According to LDA, the (1 0 0) Hf₂Ga₅ surface in P4/mbm (slab thickness = 14.0 Å) (remark: doubtful: it includes the strain energy of another functional's geometry) has an E_surf of 1.75 J/m2.

At the HSE06 level, the (1 1 0) tetragonal CeC₂ surface (slab thickness = 13.1 Å) (remark: doubtful: it includes the strain energy of another functional's geometry) shows an E_surf of 0.81 J/m2.